First-principles data

MgNi5 (Cmmm, #65) | rVV10 | formation energy per atom -0.06 eV/atom
AlGaHgSe3Te (P1, #1) | DFT (PBEsol) | formation energy per atom -0.50 eV/atom
Fe2Nb (Fd-3m, #227) | PET-OMat-S (machine-learned potential) | formation energy per atom -0.13 eV/atom [observed: Fe2Nb (P63/mmc): formation enthalpy = -11.1 kcal/mol (298 K)]
C26H17I2NO4 (P-1) | SevenNet-l3i5+D3(BJ) (machine-learned potential) | formation energy per atom -0.15 eV/atom
FeSn (P6/mmm) | MACE-MPA-0 (machine-learned potential) | formation energy per atom -0.01 eV/atom
Zr3Pd3Al2Ga (Ama2) | DFT (r2SCAN) | formation energy per atom -0.81 eV/atom
Ba2InNbO6 (Fm-3m) | hybrid DFT (HSE06) | formation energy per atom -2.76 eV/atom
CoCu5Pt4 (C2/m, #12) | SevenNet-l3i5 (machine-learned potential) | formation energy per atom -0.12 eV/atom
Mg5SeTe4 (I-4, #82) | DFT (PBEsol) | formation energy per atom -0.89 eV/atom
C6H8I2N2Ni (P2/c, #13) | rSCAN (remark: doubtful: it includes the strain energy of another functional's geometry) | formation energy per atom -0.21 eV/atom
CaNb2O6Sr (P4/mmm, #123) | DFT (PBEsol) | formation energy per atom -2.92 eV/atom
Al5Cu2Ti (I4/mmm, #139) | DFT (r2SCAN) | formation energy per atom -0.32 eV/atom
Ge9Si7 (P3m1, #156) | hybrid DFT (HSE06) (remark: doubtful: it includes the strain energy of another functional's geometry) | formation energy per atom 0.02 eV/atom
lanthanum lutetium oxide (LaLuO3) (R-3c, #167) | SevenNet-l3i5+D3(BJ) (machine-learned potential) | formation energy per atom -3.63 eV/atom
HgSeSnTe (P4/mmm, #123) | r2SCAN+rVV10 | formation energy per atom -0.24 eV/atom
Al2AsGa2N2P (Cm, #8) | WC (remark: doubtful: it includes the strain energy of another functional's geometry) | formation energy per atom -0.42 eV/atom
BaGe2PbRh (I4mm, #107) | vdW-DF2 | formation energy per atom -0.43 eV/atom
Br9C7N (Fdd2, #43) | PET-OMAD-S+D3(BJ) (machine-learned potential) | formation energy per atom 0.07 eV/atom
Ag2S2Sr (I4/mmm, #139) | PET-OMAD-S (machine-learned potential) | formation energy per atom -0.84 eV/atom
CaGaPt2Zn (P4/nmm, #129) | DFT (r2SCAN) | formation energy per atom -0.89 eV/atom
O8TiZr3 (P-43m, #215) | WC (remark: doubtful: it includes the strain energy of another functional's geometry) | formation energy per atom -3.43 eV/atom
Ge3LaMg4 (P4/mmm, #123) | DFT (r2SCAN) | formation energy per atom -0.49 eV/atom
PtSe6SnTi (P312, #149) | SCAN+rVV10 | formation energy per atom -0.64 eV/atom
Hf4S6SeTe (P3m1, #156) | hybrid DFT (HSE06) (remark: doubtful: it includes the strain energy of another functional's geometry) | formation energy per atom -1.61 eV/atom
BaMg6Ag2Au2 (Amm2) | DFT (r2SCAN) | formation energy per atom -0.39 eV/atom
strontium aluminum niobate (Sr2AlNbO6) (Fm-3m, #225) | SevenNet-l3i5 (machine-learned potential) | formation energy per atom -2.95 eV/atom
gallium orthotantalate (GaTaO4) (Imm2, #44) | r2SCAN+D3(BJ) (remark: doubtful: it includes the strain energy of another functional's geometry) | formation energy per atom -2.65 eV/atom
C8Si5V3 (P3m1, #156) | MACE-MPA-0 (machine-learned potential) | formation energy per atom -0.07 eV/atom
Sc8Se3Si4Te (R-3m, #166) | WC (remark: doubtful: it includes the strain energy of another functional's geometry) | formation energy per atom -1.19 eV/atom
Bi3Co2MnS6 (C2/m, #12) | hybrid DFT (HSE06) (remark: doubtful) | formation energy per atom -0.43 eV/atom
RhRuTi4 (P4/mmm, #123) | MS-B86bl (remark: doubtful: the cell isn't fully relaxed) | formation energy per atom -0.60 eV/atom
Au15Pt (P-6m2, #187) | DFT (r2SCAN) | formation energy per atom 0.01 eV/atom